DFT results

| Crystal | Symmetry | Theory | Remark | Result |
|---|---|---|---|---|
| CsRbAu2O2 | Immm | r²SCAN+D3(BJ)-ATM | doubtful | hole effective mass (harmonic mean over directions) 5.167 m_0 |
| CoCuK$_{2}$H$_{6}$ | P$\bar{3}$m1 | GGA-PBEsol | doubtful | hole effective mass (harmonic mean over directions) 1.818 m_0 |
| Sr6Te2SeI6 | C2/m | rMS-RPBEl | - | hole effective mass (harmonic mean over directions) 0.873 m_0 |
| InMnGaF6 | P312 | GGA-PBEsol | - | hole effective mass (harmonic mean over directions) 3.608 m_0; shear modulus (VRH average) 11.51 GPa; aggregate Young's modulus Y (VRH) 31.29 GPa; elastic tensor component C$_{11}$ 75.23 GPa; elastic tensor component C$_{12}$ 49.09 GPa; elastic tensor component C$_{13}$ 24.00 GPa |